Simulation summary

cubic AlOs [Pm-3m, no. 221], isolated [110] wire in vacuum, 0.99 nm in diameter,, 24 atoms per unit cell, composition Al12Os12, T = 300 K, transport along the wire axis by PBEsol + non-self-consistent spin-orbit coupling on rescaled r²SCAN geometries (remark: not checked against measurements; partly reconstructed from the ideal cut; very sensitive to the Fermi level) → ballistic conductance at -0.2 eV relative to the Fermi level 1.80 G₀, ballistic conductance at -0.1 eV relative to the Fermi level 1.43 G₀, ballistic conductance at +0.1 eV relative to the Fermi level 2.90 G₀, ballistic conductance at +0.2 eV relative to the Fermi level 4.50 G₀
tetragonal HfAl3 [I4/mmm, no. 139], isolated [100] wire in vacuum, 0.62 nm in diameter,, Al3Ti-type (D022), 7 atoms per axial period, composition Al5Hf2, 300 K, transport along the wire by PBEsol on rescaled r²SCAN geometries (remark: not checked against measurements; very sensitive to the Fermi level; run without spin, though it may be magnetic) → conductance in the ballistic limit 2.80 G₀, ballistic electrical conductance divided by cross-section area 0.717 ×10¹⁵ S/m², bulk-normalized ballistic conductance per area 1.38, σ/σ_bulk (same constant τ) 0.750
hexagonal WC (tungsten carbide) [P-6m2, no. 187], isolated [10-10] wire in vacuum, 1.49 nm in diameter,, 84 atoms per unit cell, composition W42C42, T = 300 K, transport along the wire axis by PBEsol on rescaled r²SCAN geometries (remark: not checked against measurements; functionals differ widely on its moments; the k-mesh may miscount a channel) → ballistic conductance at -0.2 eV relative to the Fermi level 3.01 G₀, ballistic conductance at -0.1 eV relative to the Fermi level 3.72 G₀, ballistic conductance at +0.1 eV relative to the Fermi level 4.91 G₀, ballistic conductance at +0.2 eV relative to the Fermi level 5.08 G₀
trigonal Ta2N (ditantalum nitride) [P-3m1, no. 164], isolated [2-1-10] wire in vacuum, 0.81 nm in diameter,, 12 atoms per unit cell, composition Ta8N4, T = 300 K, transport along the wire axis by PBEsol on rescaled r²SCAN geometries (remark: not checked against measurements) → conductance in the ballistic limit 3.13 G₀, ballistic electrical conductance divided by cross-section area 0.469 ×10¹⁵ S/m², bulk-normalized ballistic conductance per area 0.678, σ/σ_bulk (same constant τ) 0.248, relative contribution of the majority spin channel to the total ballistic conductance 46 %
cubic AlMo3 [Pm-3n, no. 223], isolated [110] wire in vacuum, 0.64 nm in diameter,, 15 atoms per unit cell, composition Al4Mo11, T = 300 K, transport along the wire axis by PBEsol + non-self-consistent spin-orbit coupling on rescaled r²SCAN geometries (remark: not checked against measurements) → conductance in the ballistic limit 2.39 G₀, ballistic electrical conductance divided by cross-section area 0.576 ×10¹⁵ S/m², bulk-normalized ballistic conductance per area 1.20, σ/σ_bulk (same constant τ) 0.626
ScAl [Pm-3m], free-standing 1.32 nm diameter [100] nanowire, 24 atoms per repeat, as Al12Sc12, 300 K, current along the wire by PBEsol on rescaled r²SCAN geometries (remark: not checked against measurements) → conductance in the ballistic limit 8.12 G₀, ballistic electrical conductance divided by cross-section area 0.468 ×10¹⁵ S/m², bulk-normalized ballistic conductance per area 1.26, σ/σ_bulk (same constant τ) 0.743, relative contribution of the majority spin channel to the total ballistic conductance 50 %
tetragonal Al3Ti (titanium trialuminide) [I4/mmm, no. 139], isolated [100] wire in vacuum, 1.02 nm in diameter,, Al3Ti-type (D022), 20 atoms per axial period, composition Al15Ti5, 300 K, transport along the wire by PBEsol on rescaled r²SCAN geometries (remark: not checked against measurements; functionals differ widely on its moments) → conductance in the ballistic limit 5.17 G₀, ballistic electrical conductance divided by cross-section area 0.491 ×10¹⁵ S/m², bulk-normalized ballistic conductance per area 0.893, σ/σ_bulk (same constant τ) 0.457, relative contribution of the majority spin channel to the total ballistic conductance 44 %
TaSi2 [P6222], free-standing 0.58 nm diameter [10-10] nanowire, 15 atoms per repeat, as Ta5Si10, 300 K, current along the wire by PBEsol + non-self-consistent spin-orbit coupling on rescaled r²SCAN geometries (remark: not checked against measurements; partly reconstructed from the ideal cut) → ballistic conductance at -0.2 eV relative to the Fermi level 0.989 G₀, ballistic conductance at -0.1 eV relative to the Fermi level 1.06 G₀, ballistic conductance at +0.1 eV relative to the Fermi level 1.99 G₀, ballistic conductance at +0.2 eV relative to the Fermi level 1.98 G₀